Calculated properties

GGA-PBEsol predicts that VCoGe (P42/mmc, No. 131) has a DOS within ~0.4 eV of E_F of 0.946 states/eV per atom and a ΔE vs. F-43m order of 283.7 meV/atom.

r²SCAN predicts that chromium trihydride (Pm-3m, No. 221) has a bulk modulus B of 142 GPa.

optB88-vdW gives CsInSe (P4/nmm, No. 129) a V/N of 38.3 Å³/atom.

HSEsol predicts that Fe3Rh2PtNi2 (Cm, No. 8) has a magnetic moment per atom of 1.74 μ_B/atom.

GGA-PBEsol gives Ag7Zn3 (C2/m, No. 12) a DOS within ~0.2 eV of E_F of 0.244 states/eV per atom.

GGA-PBEsol predicts that KRhSe2 (R-3m, No. 166) (uniaxial [0001] strain of +1%) has a hole effective mass m_h* harmonically averaged over directions of 1.154 m₀, a strain energy per atom of 0.310 meV/atom and a uniaxial normal stress (compression negative) of 0.518 GPa.

HSE06+D3(BJ) predicts that Ge2S2SeTe (Pm, No. 6) (+1.5% equibiaxial strain in (100), other strain components zero) has a calculated E_g of 0.00 eV.

mBEEF predicts that TiCo4Cu (F-43m) (remark: doubtful) has a V/N of 11.9 Å³/atom.

r2SCAN+D4 predicts that Be2Zn3S5 (R3m, No. 160) has a m_e* of 0.41 m₀.

r2SCAN+rVV10 predicts that Ni3Cu3Ga2 (Pmmm) has a DOS within ~0.2 eV of E_F of 0.325 states/eV per atom.

AM05 predicts that ordered AlAs0.25Sb0.75 (Pc, No. 7) (remark: doubtful: it includes the strain energy of another functional's geometry) has a formation energy from the elements of -0.16 eV per atom.

SevenNet-l3i5 (machine-learned potential) gives CsAcTe2 (P63/mmc, No. 194) a Hill-averaged shear modulus G_H of 7.69 GPa, a Hill Young's modulus E_H of 20.42 GPa, a c11 of 33.10 GPa, a c12 of 17.77 GPa, a c13 of 14.36 GPa and a c33 of 22.82 GPa.

PET-OMat-S (machine-learned potential) predicts that AgCu2Ru5 (Cm) has a Hill-averaged shear modulus G_H of 76.86 GPa, a Hill Young's modulus E_H of 204.3 GPa, a ν_VRH of 0.329, an isotropic aggregate V_P of 5.214 km s⁻¹, an isotropic aggregate V_S of 2.633 km s⁻¹ and a Debye temperature (elastic) of 365.9 K.

HSEsol gives MgPt2Ni (P4/mmm) (spins alternating (100) planes) (remark: doubtful: it includes the strain energy of another functional's geometry) a total energy relative to the FM-initialised calculation of -25.90 meV per Ni atom.

GGA-PBEsol predicts that PuIn2 (Cmmm, No. 65) (+1.5% equibiaxial strain in (100)) (remark: not the ground state) has a longest Pu–neighbour distance in the first coordination sphere of 3.382 Å and a strain component in the direction normal to (100) of -1.163 %.

r2SCAN-L gives Cu2Zn2SSe3 (Cmmm, No. 65) a DOS within ~0.2 eV of E_F of 0.364 states/eV per atom.